Compound; Symmetry; Theory; Result; measured
bismuth vanadate; C2, monoclinic; r2SCAN; bulk modulus 84 GPa; BiVO4 (C2/c): bulk modulus 150 GPa
Li5Ca3GeN5; P1; r2SCAN; V/N 12.8 Å³/atom; -